We ran r2SCAN+rVV10 with HSE06 band edges on a film of monoclinic HgCdO₂ (100) on tetragonal MgSiAs₂ (110) and found that its valence band offset ΔEv (positive if lower in the substrate) is -1.21 eV and its conduction band offset ΔEc (positive if lower in the substrate) is -1.11 eV.
We ran r2SCAN with HSE06's opening on the amorphous SiO₂/largely crystalline HfO₂ stack with an Y–Sc oxide layer, 75% Y and 25% Sc (remark: a learned potential made the glass) and found that its computed slab band gap is 4.952 eV.
We ran r2SCAN+rVV10 on orthorhombic Cu₃Sn (021)/rhombohedral Sb₂Te₃ (0001) and found that its shortest interatomic distance across the interface is 2.68 Å and its dipole potential step across the interface is 0.14 eV.
We ran r2SCAN+rVV10 with HSE06 band edges on an orthorhombic ScSi (001)/wolframite InNbO₄ (010) Schottky contact (remark: this method failed a lab check: a barrier's change between two metals on one substrate) and found that its Schottky barrier height for electrons is 0.67 eV and its Schottky barrier height for holes is 4.20 eV.
When crystalline Tl/amorphous Al₂O₃ is calculated with r²SCAN (remark: a learned potential made the glass), the Φm of the separated electrode is 3.533 eV and the unrelaxed Wad is 0.295 J m⁻².
We ran r2SCAN with hybrid band edges on an amorphous La₀.₆Zr₀.₄O₁.₄₆N₀.₁₆/GaN stack (remark: a learned potential made the glass) and found that its valence band offset ΔEv (positive if lower in the insulator) is -0.113 eV.
We ran r2SCAN+rVV10 with HSE06 band edges on P-62m Yb3Si5(10-11) on I4/mmm SrO2(001) (remark: this method failed a lab check: a barrier's change between two metals on one substrate) and found that its Schottky barrier height for electrons is 1.83 eV and its Schottky barrier height for holes is 2.87 eV.
We ran r2SCAN+rVV10 with HSE06 band edges on CoAl (110)/ZrO₂ (210) (polar orthorhombic hafnia structure) and found that its Schottky barrier height for electrons is 1.69 eV.
We ran a dielectric-dependent hybrid + spin-orbit coupling on SrHfO₃/CaHfO₃, (001) orientation, at the in-plane lattice constant of SrHfO₃ (remark: this method failed a lab check: barrier for electrons) and found that its conduction band offset ΔEc (positive if lower in the first layer) is 0.214 eV.
We ran r2SCAN+rVV10 on α-Bi₂Ti₄O₁₁ (100)/spinel MgIn₂S₄ (100) and found that its interface separation energy is 0.27 J m⁻², its shortest interatomic distance across the interface is 2.17 Å and its dipole potential step across the interface is -1.21 eV.
When β-Al0.25Ga1.75O3/β-Al1.25Ga0.75O3 on β-Al1.25Ga0.75O3(−201) is calculated with a dielectric-dependent hybrid + spin-orbit coupling (remark: this method failed a lab check: barrier for holes), the valence band offset ΔEv (positive if lower in the second layer) is 0.288 eV.
We ran r²SCAN on largely disordered LuMo/amorphous Al₂O₃, with 2 interfacial O atoms per nm² (remark: a learned potential made the glass; this method failed its lab check) and found that its eWF is 3.388 eV.